orthorhombic YMoN3 [Ama2, orthorhombic]
functional: r2SCAN+rVV10
remark: doubtful
electron band mass: 0.70 m_0

CsLiMgS2 [C2/m]
functional: DFT-PBEsol
electron band mass: 0.33 m_0

monoclinic BaCuAgO2 [C2/c, monoclinic]
functional: DFT-PBEsol
electron band mass: 0.39 m_0

orthorhombic cesium cyanide [Pmmn, orthorhombic]
functional: TM
electron band mass: 0.91 m_0

orthorhombic K5ClI4 [Immm, orthorhombic]
functional: DFT-PBEsol
electron band mass: 0.34 m_0

rhombohedral KZnSH [R-3m, rhombohedral]
functional: optB88-vdW
electron band mass: 0.25 m_0

BeMg4S3Te2 [R3m]
functional: AM05
electron band mass: 0.25 m_0

cubic BaPbGe2O6 [Fm-3m, cubic]
functional: HSE12
electron band mass: 0.18 m_0

CaBeSbH [P3m1]
functional: DFT (LDA)
electron band mass: 0.54 m_0

tetragonal Mg2CuInS4 [I-42m, tetragonal]
functional: r2SCAN+D3(BJ)-ATM
electron band mass: 0.23 m_0

monoclinic CsRbTlInO4 [P2/m, monoclinic]
functional: DFT-PBEsol
electron band mass: 0.28 m_0

trigonal Sn3S5Te [P31m, trigonal]
functional: DFT (LDA)
electron band mass: 0.31 m_0

rhombohedral ScInN2 [R-3m, rhombohedral]
functional: DFT-PBEsol
electron band mass: 0.41 m_0

tetragonal Li2BaSrSb2 [P-4m2, tetragonal]
functional: DFT-PBEsol
electron band mass: 1.11 m_0

YGa4BN6 [P3m1]
functional: DFT-r2SCAN
electron band mass: 0.22 m_0

tetragonal RbMgSb [P4/nmm, tetragonal]
functional: TASK
electron band mass: 0.32 m_0